{"formula": "ZrAgIn", "sg": "P-6m2", "xc": "r2SCAN", "bulk modulus B_0 [GPa]": 102}
{"formula": "Ba10Bi4O3", "sg": "I4/mmm", "xc": "r²SCAN+rVV10", "bulk modulus B_0 [GPa]": 39}